DFT-r2SCAN gives Fe3 Mn1 (space group Pmm2) a density of 7.20 g/cm³.
DFT-r2SCAN gives Ca1 La2 O4 (space group Pnma) a density of 5.71 g/cm³.